[HSE06-D3(BJ)//r2SCAN+rVV10] Si(100)-(2×1), with one Cl on each dimer atom, etch step (*Si)2(*SiCl)SiCl + MeOH(g) → (*Si)2(*SiCl)Si(OCH3) + HCl(g) (MeOH replacing Cl), 1.18 nm² cell (remark: its k-points omit Γ, so the gap may be too wide): E_LUMO − E_vac of the slab (after the step, any gaseous product desorbed) = -4.29 eV
[r2SCAN+rVV10 on r2SCAN geometries] Sr dissolved interstitially in low-k organosilicate glass (SiCOH) with two CH3 groups for every three Si, E_F − E_VBM = E_g/2 (remark: not checked against measurements; the glass is a bond-switching model): equilibrium charge state = 2 e
[r2SCAN] antipolar orthorhombic Hf0.5Zr0.5O2 (Pbca) with 6.25 cat.% La, 6.25 cat.% Y and charge-compensating oxygen vacancies (3.12% of O sites), relaxed lattice parameters and positions (zero stress), one Hf14Zr14La2Y2O62 SQS, no configurational averaging (remark: not checked against measurements): calculated band gap (counting any defect levels) = 4.2 eV
[rev-vdW-DF2//r2SCAN+rVV10] pyridine adsorbed on chlorinated monoclinic HfO2(-111), with 2.3 terminal Cl and 6.9 bridging Cl per nm², 0.76 intact molecules per nm² (remark: not checked against measurements): binding energy to the surface (negative if bound) = -0.42 eV